At the r²SCAN level, rhombohedral indium bismuth telluride InBiTe2 (11-20) in R3m (8.8 Å thick film) shows a conduction band minimum below the vacuum level of 3.7 eV.
At the GFN1-xTB (tight binding) level, an Al dopant on a Ge site (site 1 of 5) in orthorhombic CGe7 in Pmm2 (sublattice concentration 1/56) shows a density of states within about 0.4 eV of the Fermi energy of 0.132 states/eV per atom.
According to r²SCAN, monoclinic sodium cadmium germanide Na6CdGe2 (010) in C2/m (10.4 Å thick film) has a surface energy σ of 0.5 J m-2.
According to HSE, a neutral Ir vacancy in HfTiIr2Co2Zn2 in P-4m2 (32-atom cell, from the pure elements) (remark: doubtful: it includes the strain energy of another functional's geometry) has an E_form of 2.9 eV.
According to GGA-PBEsol, Hf2ZrTiN4 in P3m1 has a density of states within about 0.2 eV of the Fermi energy of 0.281 states/eV per atom, a Voigt–Reuss–Hill shear modulus of 159.8 GPa, an E_Hill of 401.2 GPa, an elastic constant C11 of 529.6 GPa, an elastic constant C12 of 151.4 GPa and an elastic constant C13 of 130.3 GPa.
At the r²SCAN level, EuAuAs in P63/mmc shows a density of states within about 0.4 eV of the Fermi energy of 1.483 states/eV per atom, a spin polarization ratio near the Fermi energy of 96.12 % and a maximum local spin moment of 6.915 Bohr magnetons.
At the HSE level, monoclinic thallium lead selenide Tl2Pb2Se3 (110) in C2/m (12.4 Å thick film) shows a surface energy σ of 0.2 J m-2.
At the HSE level, Rb2MgI4 in I4/mmm shows a bulk modulus of 13 GPa.